First-principles data

Compound & Space group & System & Theory & Remark & Average electron effective mass [m₀] & experiment \\
\hline
SiO2 & P6222 & +1.5% biaxial strain in the (0001) plane & PBEsol & - & 0.52 & SiO2 (amorphous): electron mass 0.5 m_e (film, tunnelling effective mass, thermally grown thin oxide, Fowler-Nordheim tunnelling) \\
Ga2O7PSc & Cm & +0.75% [010] uniaxial strain & LDA & - & 0.47 & - \\
rock salt strontium sulfide & Fm-3m & - & PBE & - & 0.43 & - \\
rock salt potassium bromide & - & at 4 GPa & rSCAN & - & 0.35 & KBr (Fm-3m) at ambient pressure: electron mass 0.7 m_e (polaron mass, low temperature, cyclotron resonance) \\
yavapaiite-type BaO8P2Sn & - & - & PBE & - & 0.70 & - \\
Mo2SSe3 & Pmn21 & -1.6% biaxial strain in the (001) plane & GFN1-xTB (tight binding) & doubtful: it relaxed to a cell whose proportions differ from the given one's by over 8% & 0.97 & - \\
MgO6Sn2Zn & R3 & - & LDA & - & 0.26 & - \\
Sc2GaAl2As5 & Imm2 & - & LDA & - & 0.87 & - \\
O6SnSr2Zr & I4/m & - & mBJ & - & 0.53 & - \\
AlB4N4P & Cm & at 2.5 GPa & rev-vdW-DF2 & - & 0.42 & - \\
CuPt-ordered GaAlAs2 & R3m & +1.5% uniaxial strain along [0001], other dimensions held & PBE & - & 0.04 & - \\
LaPb2TaO6 & C2/m & - & r2SCAN & - & 0.38 & - \\
yttrium oxyselenide & P-3m1 & uniaxial strain ∥ [0001]: +2%, transverse dimensions constant & PBEsol & - & 0.61 & - \\
InGa7Se7S & P3m1 & - & PBE+D3(BJ) & - & 0.11 & - \\
GeO6Si2 & C222 & - & PBEsol & - & 0.54 & - \\
ilmenite sodium antimonate & R-3 & +0.5% (0001) biaxial strain & PBEsol & - & 0.38 & - \\
Mo2S7SeW2 & Pm & -0.8% (001) biaxial strain & PBE+D3(BJ) & doubtful & 0.70 & - \\
ordered W0.75Mo0.25O3 & Cm & -2.4% [100] uniaxial strain & PBEsol & doubtful & 0.35 & - \\
rhombohedral AlBiO3 & - & uniaxial strain ∥ [0001]: +2.4%, transverse dimensions constant & PW91 & - & 0.42 & - \\
MgN4Si2Zn & P2_1 & (001)-plane biaxial strain: +1.5%, cell clamped out of plane & PBEsol & - & 0.34 & - \\
CdMgO4Sn2 & Pm & - & rev-vdW-DF2 & - & 0.46 & - \\
AlAs4B4N & R3m & - & r2SCAN & - & 0.43 & - \\
ordered Cd0.5Zn0.5Te & R3m & -3.6% (0001) biaxial strain & revTPSS & - & 0.08 & - \\
Al2GaInOS5 & P1 & +1.5% (001) biaxial strain & r2SCAN & - & 0.23 & - \\
CaCl2H2Rb2 & P4/mmm & lattice parameters set to K2CaH2Cl2 values & PBE+D3(BJ) & - & 0.87 & - \\
GeO3Ti & - & 2D sheet & r2SCAN+rVV10 & - & 5.51 & - \\
Pb2HfTiO6 & P4/mmm & - & LDA & doubtful & 0.73 & - \\
Zn4Te3Se & P-43m & - & LDA & - & 0.09 & - \\
Ba2O6PbZr & P4/mmm & - & PBEsol & - & 0.30 & - \\
cubic lead titanate & Pm-3m & - & PBE & doubtful & 0.70 & - \\
Al3As2Sb & P3m1 & - & PBEsol+D3(BJ) & - & 0.10 & - \\
Al2Br8KRb & Cmmm & - & LDA & - & 0.31 & - \\